DFT results

When HfPdZr2 in P4/mmm, no. 123 is calculated with DFT (PBEsol), the calculated E_gap is 0.00 eV.